{"compound": "cubic KH(110)/rhombohedral RbDyO2(10-14) interface", "method": "r²SCAN+rVV10 with HSE06 band edges", "remark": "4f levels left out", "valence offset (film less substrate) [eV]": -0.253, "conduction offset (film less substrate) [eV]": -0.783}
{"compound": "cubic Ag(100)/monoclinic CuNbO3(110)", "method": "r²SCAN+rVV10", "remark": "this method failed a lab check: work of separation", "work of separation [J/m²]": 0.883}
{"compound": "cubic Au(100) on orthorhombic AlTaO4(010)", "method": "r²SCAN+rVV10 with HSE06 band edges", "remark": "this method failed a lab check: a barrier's change between two metals on one substrate", "electron barrier [eV]": 2.09, "hole barrier [eV]": 2.89}
{"compound": "P213 CoSi(110) on Pnma YAlO3(100), fit 2", "method": "r²SCAN+rVV10", "shortest distance across [Å]": 1.71, "interface dipole [eV]": 1.26}
{"compound": "orthorhombic PbZrO3(001)/tetragonal CdGeAs2(100) interface", "method": "r²SCAN+rVV10 with HSE06 band edges", "valence offset (film less substrate) [eV]": -1.92, "conduction offset (film less substrate) [eV]": 1.16}
{"compound": "CaNi4O8 (calcium nickel oxide)", "space_group": "R-3m, #166", "method": "r²SCAN+U", "strain at the best match to sapphire(0001) that keeps its symmetry [%]": 12.7, "smallest cell that fits sapphire(0001) within 2% [Å²]": 74, "strain at the best simple match to Co(0001) that keeps its symmetry [%]": 12.7, "strain at the best simple match to sapphire(0001) [%]": 12.7}
{"compound": "Nb(110) on HfO2(001) (baddeleyite structure)", "method": "r²SCAN+rVV10", "remark": "this method failed a lab check: a work of adhesion's change between two substrates", "work of separation [J/m²]": 2.32, "work of adhesion (at most twice the metal's surface energy) [J/m²]": 2.32, "contact angle [degrees]": 93.7}
{"compound": "cubic Mg2Ge(110)/trigonal CuScS2(11-20) interface", "method": "r²SCAN+rVV10 with HSE06 band edges", "valence offset (film less substrate) [eV]": 1.23, "conduction offset (film less substrate) [eV]": -0.197}
{"compound": "orthorhombic GeSe(100)/orthorhombic CuSbS2(001) interface", "method": "r²SCAN+rVV10 with HSE06 band edges", "valence offset (film less substrate) [eV]": 0.735, "conduction offset (film less substrate) [eV]": 0.427}
{"compound": "cubic LaAlO3(100)/cubic C(100)", "method": "r²SCAN+rVV10", "shortest distance across [Å]": 1.33}
{"compound": "F-43m GaSb(111)A on R-3c Ga2O3(0001)", "method": "r²SCAN+rVV10", "work of separation [J/m²]": 0.832, "shortest distance across [Å]": 2.08, "interface dipole [eV]": 0.416}
{"compound": "cubic SrO(100)/tetragonal CaGeN2(100)", "method": "r²SCAN+rVV10", "work of separation [J/m²]": 1.11, "shortest distance across [Å]": 1.85, "interface dipole [eV]": -2.65}
{"compound": "cubic LaPd3(100)/cubic IrAs3(100)", "method": "r²SCAN+rVV10", "shortest distance across [Å]": 2.41, "interface dipole [eV]": -0.242}
{"compound": "hexagonal Li3P(10-10)/orthorhombic GeS(100), lattice match 2", "method": "r²SCAN+rVV10", "work of separation [J/m²]": 0.563, "shortest distance across [Å]": 2.30, "interface dipole [eV]": -1.80}
{"compound": "tetragonal In(110)/orthorhombic TiSi(110), lattice match 3", "method": "r²SCAN+rVV10", "work of separation [J/m²]": 1.68, "shortest distance across [Å]": 2.76, "contact potential [eV]": -0.257}
{"compound": "Ru3Lu electrode on HfSiO4", "method": "r2SCAN", "remark": "a learned potential made the glass", "work function of the parted electrode [eV]": 2.97, "unrelaxed work of separation [J/m²]": 2.10}